DFT results

RPBE//rev-vdW-DF2 predicts that a chemisorbed O atom on cyclopentadienyl-modified Mo(110) (1.7 ligands/nm²) (1.75 nm² cell) (remark: the same calculation in rev-vdW-DF2 missed its lab check on clean surfaces; the clean surface's cell may differ in width) has a shift in adsorption energy vs. the clean surface (positive if weaker) of 0.11 eV.
RPBE//rev-vdW-DF2 gives RuO₄ on Ru(0001) with 7.9 preadsorbed H atoms per nm² (1.02 nm² cell) (remark: the same calculation in rev-vdW-DF2 missed its lab check on clean surfaces; an adsorbed state may be short-lived; it may split as it lands; a ligand has nearly left the adsorbed molecule) a shift in adsorption energy vs. the clean surface (positive if weaker) of 0.51 eV.